DFT results

crystal & space group & system & theory & remark & result \\
\hline
solid Zr(C8H13O3)2(OiPr)2 (C8H13O3 has SMILES CC([O-])=CC(=O)OC(C)(C)C) & - & molecular crystal, space group C2/c, 2 formula units per primitive cell, an ordered model of a disordered crystal & r2SCAN+rVV10//rev-vdW-DF2 & the same calculation in rev-vdW-DF2 missed its lab check on differences between like compounds & static sublimation energy without vibrational contributions 143.3 kJ/mol; Δ$_{sub}$H at 298 K (approximated by static Δ$_{sub}$E − 2RT) 138.4 kJ/mol \\
breakdown of SiH$_{2}$OH already adsorbed on tungsten (110) into SiH$_{2}$* and OH* & - & - & optB88-vdW//rev-vdW-DF2 & not checked against measurements & ΔE$_{r}$ (each adsorbed species calculated separately) -0.19 eV \\
free-standing (011) slab of polar orthorhombic (Pca21) HfO$_{2}$ with 8 cation layers & - & polar axis ∥ c, 1×2 cell (74 Å²), F⁻ added on the (+) face and O→F substitution on the (−) face, 1 each per cell & r2SCAN+rVV10 & not checked against measurements; includes the effect of the field from its faces' net charge & half the slab's total excess 2D stress along the 5.22 Å lattice vector (tensile positive) -0.96 N/m; surface excess stress per side of the slab, at right angles to the 5.22 Å cell axis (negative if compressive) 3.15 N/m; excess shear stress abs(σ$_{12}$) per slab surface (axis 1 along the 5.22 Å lattice vector) 1.32 N/m \\
vapor-phase Mo(OH)$_{4}$ splitting into neutral Mo(OH)$_{3}$ and OH fragments & - & - & r2SCAN-D4//ωB97X-D3(BJ) & not checked against measurements & bond dissociation energy (BDE) at 0 K 3.67 eV \\
glassy InGaZnO$_{4}$ & - & O atom (bonded to 1 In, 1 Ga and 2 Zn; 3.66 Å from the defect) at interstitial H (charge -1; as a hydroxyl; nearest metals Ga at 2.7 Å, In at 2.8 Å, In at 2.8 Å, Zn at 2.9 Å and In at 2.9 Å) & LAK on r2SCAN geometries & such values missed their lab check; a learned potential made the glass; it may ionize in a larger cell; metals trap two of the electrons, and in HSE06 such forms are almost never as stable as charge +1 & oxygen-17 quadrupolar coupling C_Q -1.46 MHz \\
SiCl$_{3}$OC(CH$_{3}$)(CHC(CH$_{3}$)(O)) on an IrSi(011) surface with an outermost Si layer (Miller indices for b < a < c) & - & - & optB88-vdW//rev-vdW-DF2 & the same calculation in rev-vdW-DF2 missed its lab check on binding energies; a lower, chelated state may have been missed & Gibbs free energy change on adsorption (harmonic) at 200 °C and 10 Pa -0.83 eV; Gibbs free energy change on adsorption (harmonic) at 300 °C and 10 Pa -0.52 eV; Gibbs free energy change on adsorption (harmonic) at 400 °C and 10 Pa -0.21 eV \\
elemental rhodium & Fm$\bar{3}$m, #225 & Mo solute substituting for Rh at the 60° dislocation with Burgers vector 1/2⟨110⟩, slip vector 1/2⟨110⟩ on (111), line sense along ⟨110⟩, one defect per 8.0 Å of dislocation length & PBEsol & - & distance between Mo and its closest neighboring atom at the core 2.6 angstrom; Löwdin charge on Mo at the dislocation core 0.28 e; distance r from the core center, most stable site 3.7 angstrom; excess Voronoi cell volume at its preferred segregation site in the solute-free core 3.4 % \\
In3AlAs4 & P-43m & H on As's site, an ordered alloy & r2SCAN+rVV10 with HSE06 band edges & - & ZPL energy for hole capture by the +1 charge state 0.61 eV; E$_{rel}$ (h⁺ capture at q = +1) 0.78 eV; average phonon energy ⟨ħω⟩ for hole trapping at a defect of charge +1 37 meV; classical energy barrier for hole capture by multiphonon emission at charge +1 0.01 eV \\
non-crystalline In–Ga–Zn oxide with [In]:[Ga]:[Zn] = 1:1:2 & - & Zn atom (bonded to 4 O; 3.47 Å from the defect) at an O vacancy (charge 0; the missing O was bonded to 1 In and 2 Zn; nearest metals In at 1.8 Å, Zn at 1.8 Å, Zn at 2.2 Å, Zn at 2.8 Å and In at 3.4 Å) & r2SCAN & such values missed their lab check; a learned potential made the glass & QCC C_Q for Zn-67 12.6 MHz; electric field gradient asymmetry parameter 0.83 \\
boron nitride & F$\bar{4}$3m, #216 & N-site As ($\mathrm{As_{N}}$), atoms exchanged with reservoirs of the pure elements & HSE06 & not checked against measurements & defect formation energy with E$_{F}$ halfway between the VBM and CBM 9.68 eV; defect charge state q (E$_{F}$ at midgap) 0.00 e; defect formation energy ΔH$_{D}$,q (q = +2, E$_{F}$ = E$_{V}$) 8.85 eV; defect formation energy ΔH$_{D}$,q (q = +1, E$_{F}$ = E$_{V}$) 8.91 eV; defect formation energy ΔH$_{D}$,q (q = 0, E$_{F}$ = E$_{V}$) 9.68 eV \\
the gas-phase ion-pair formation e⁻ + SiI2 → SiI⁺ + I⁻ + e⁻ & - & - & ωB97M-V//ωB97X-D3(BJ) & not checked against measurements & thermochemical threshold at 0 K 6.98 eV \\
gas-phase dissociative electron attachment e⁻ + Sn(OH)(OiPr) → Sn(OH)⁻ + OiPr & - & - & CCSD(T)//ωB97X-D3(BJ) & not checked against measurements & thermochemical threshold at 0 K 2.85 eV \\